{"formula": "β-Si3N4(0001) with NH2 and NH coverages of 6.0 and 6.0 nm⁻²", "case": "band of the antisymmetric N-C stretch of CH3 bonded to N (one mode per cell) at the reacting site after the step N-H* + SiMe3(NMe2) → N-SiMe2(NMe2)* + CH4, slab model with a cell area of 1.5 nm²", "xc": "PBEsol", "remark": "not checked against measurements; the product may have lower forms; rough, from few k-points", "IR intensity per cell summed over both in-plane directions [km/mol]": 43}
{"formula": "amorphous In-Ga-Zn oxide (In:Ga:Zn = 4:2:3)", "case": "O atom (of a hydroxyl; neighbours Zn at 1.98 Å (which has 4 O), In at 2.17 Å (5 O), In at 2.58 Å (5 O); H at 0.982 Å; 0.98 Å from the defect) at interstitial H (charge +1; as a hydroxyl; nearest metals Zn at 2.5 Å, In at 2.6 Å, In at 2.9 Å, In at 3.1 Å and Ga at 3.2 Å), 1 eV broadening, energy scale calibrated to ZnO's measured peak", "xc": "LAK with a full core hole on r²SCAN geometries", "remark": "such values missed their lab check; a learned potential made the glass", "onset energy of the oxygen K-edge NEXAFS spectrum at the 0.25 Mb level [eV]": 533.29, "O K-edge XAS intensity-weighted average energy (IWAE, 528–548 eV) [eV]": 539.13, "X-ray absorption peak energy Ep (O K edge, 1st of 2 peaks) [eV]": 534.9, "E_peak (O K-edge XAS, 2nd of 2 peaks) [eV]": 537.8}
{"formula": "otherwise H-covered Si(110)", "case": "band of the Si-H stretch of SiH bonded to three Si (4 modes per cell) at the reacting site after the step BCl3(g) → BCl2* + Cl* (at two bonded surface atoms (bare Si and bare Si)), 1.3 nm² cell", "xc": "PBEsol", "remark": "not checked against measurements; the product may have lower forms; rough, from few k-points", "IR intensity per cell summed over both in-plane directions [km/mol]": 140}
{"formula": "RuCl4 on C2H5-precovered Ru(0001) (4.9 C2H5/nm²)", "case": "periodic surface cell of 1.02 square nanometres", "xc": "optB88-vdW//rev-vdW-DF2", "remark": "the same calculation in rev-vdW-DF2 missed its lab check on clean surfaces; the layer rearranges into a higher form than its reference, and a lower one may exist; it may split as it lands; the layer has a lower arrangement that the search missed; the search may have missed a lower arrangement of the layer", "coverage-induced change in adsorption energy from the clean surface (positive if weaker) [eV]": 1.78}
{"formula": "amorphous indium gallium oxide with an atomic In:Ga ratio of 2:1", "case": "Ga atom (bonded to 5 O; 4.00 Å from the defect) at an O vacancy (charge +2; the missing O was bonded to 2 In and 1 Ga; nearest metals In at 2.2 Å, In at 2.2 Å, Ga at 2.9 Å, In at 3.1 Å and Ga at 3.2 Å)", "xc": "HSE06 on r²SCAN geometries", "remark": "such values missed their lab check; a learned potential made the glass", "⁷¹Ga C_Q [MHz]": -21.4}
{"formula": "gaseous TMDSO", "case": "name: 1,1,3,3-tetramethyldisiloxane", "xc": "G0W0@ωB97X-D3(BJ)//ωB97X-D3(BJ)", "electron binding energy of occupied level 1, numbered downward from the highest with degenerate levels taken together [eV]": 10.5, "electron binding energy of occupied level 2, numbered downward from the highest with degenerate levels taken together [eV]": 10.8, "electron binding energy of occupied level 3, numbered downward from the highest with degenerate levels taken together [eV]": 11.3, "electron binding energy of occupied level 4, numbered downward from the highest with degenerate levels taken together [eV]": 11.5, "electron binding energy of occupied level 5, numbered downward from the highest with degenerate levels taken together [eV]": 13.1, "electron binding energy of occupied level 6, numbered downward from the highest with degenerate levels taken together [eV]": 13.4}
{"formula": "reaction Al(hfac)Cl* → Al(hfac)* + Cl* on Al/Cu-terminated η2-CuAl(001) (axes b < c < a)", "case": "hfac: hexafluoroacetylacetonate", "xc": "harmonic transition-state theory on optB88-vdW//rev-vdW-DF2", "remark": "the same calculation in rev-vdW-DF2 missed its lab check on barriers", "log10 of the forward rate coefficient in s⁻¹ at 200 °C": 6.1, "log10 of the forward rate coefficient in s⁻¹ at 300 °C": 7.3, "log10 of the forward rate coefficient in s⁻¹ at 400 °C": 8.1, "common logarithm of the rate constant of the back reaction in s⁻¹ per site, at 300 °C and unit coverages": 10.9}
{"formula": "H2O2 on N(CH3)2-precovered Mo(110) (4.5 N(CH3)2/nm²)", "case": "periodic surface cell of 1.12 square nanometres", "xc": "rev-vdW-DF2", "remark": "this method missed its lab check on clean surfaces", "energy of adsorption (negative = exothermic) [eV]": -0.34}
{"formula": "monoclinic HfO2", "case": "substitutional tantalum impurity at the hafnium site complexed with a substitutional barium impurity at the hafnium site, charge -1, atom: Ba with 7 O at 2.36 to 2.59 Å, part of the defect", "xc": "r²SCAN ΔSCF", "remark": "such values missed their lab check, which had only other elements", "Ba 3d BE shift referenced to the barium-on-hafnium defect with charge -2 [eV]": 0.27, "Ba 3d initial-state CLS vs. Ba_Hf (q = -2) [eV]": 0.27, "core-hole screening contribution to the Ba 3d binding-energy shift with respect to substitutional Ba_Hf with charge -2 [eV]": 0.00}
{"formula": "the aqueous reaction HF + Zr(OH)3(OSiF3) → SiF4 + Zr(OH)4", "case": "undissociated molecules at 1 mol/L in pure water, no explicit solvent", "xc": "PBE0-D3(BJ)/SMD//B3LYP-D4", "remark": "checked against only a few measurements; the continuum hydrates HF too weakly", "Gibbs free energy of reaction at 25 °C [kJ mol⁻¹]": 15.0}
{"formula": "bare Rh(111)", "case": "ordered monolayer of the alkyne C10H18 (R-C≡CH → RCC* + ½ H2, R = octyl), 5.36 molecules per nm², 1 per cell", "xc": "BEEF-vdW on rev-vdW-DF2 geometries", "remark": "not checked against measurements", "reaction energy per molecule relative to the uncoated surface and gas-phase molecules (negative = favorable) [eV]": -1.97, "work function Φ of the uncoated substrate [eV]": 5.36}
{"formula": "fivefold-coordinated site on ScF3(100)", "case": "reaction Sc(NH2)* + F* + NH3(g) → Sc(NH2)2* + HF(g) at a top Sc atom (originally bonded to 5 F), in-plane supercell area: 1.62 nm2", "xc": "r²SCAN+rVV10", "remark": "not checked against measurements; includes a rearrangement of the surface", "ligand uptake energy (negative = exothermic) [eV]": 1.25}